| Formula | Space group | Theory | Volume [Å³/atom] |
|---|---|---|---|
| TePBr | P3m1 | r2SCAN+D3(BJ) | 26.6 |
| niobium tetrafluoride | I4/mmm | optB86b-vdW | 13.2 |